Q: What does r²SCAN+D4 give for rhombohedral ordered Mg0.2Zn0.8S0.4Se0.6 (space group R3m)?
A: The mean electronic relative permittivity is 5.589, the long-wavelength refractive index (mean over directions) is 2.364 and the birefringence (extraordinary less ordinary index) is -0.049.

Q: What does GGA-PBEsol give for orthorhombic SrYCuSe3 (space group Cmcm) (remark: doubtful)?
A: The mean electronic relative permittivity is 7.958 and the long-wavelength refractive index (mean over directions) is 2.821.

Task: estimate the r²SCAN+D3(BJ) result for orthorhombic Cd2AlPO2 (space group Cmc21) (remark: doubtful).
Answer: mean electronic relative permittivity 6.233 and long-wavelength refractive index (mean over directions) 2.497

Task: estimate the GGA-PBEsol result for SrSnF6 (space group Fm-3m).
Answer: mean electronic relative permittivity 1.877, long-wavelength refractive index (mean over directions) 1.370 and birefringence (extraordinary less ordinary index) 0.000